formula  symmetry  theory  effective hole mass parallel to a [m_e]  hole effective mass along b [m_e]  hole mass parallel to the c-axis [m_e]
ordered Ba$_{1.5}$Sr$_{0.5}$Si  Pmc2$_{1}$  r²SCAN  0.46  1.2  1.6